First-principles data

DFT-LDA run on Rb₂LiVCl₆ (R-3m, rhombohedral), Tl_Rb (site 1 of 2), 1-in-8 replacement finished: density of states within about 0.4 eV of the Fermi level = 0.403 states/eV per atom, spin polarisation near the Fermi level = 100 %, net spin moment of the cell = 8 μB, largest spin moment on one atom = 1.961 μB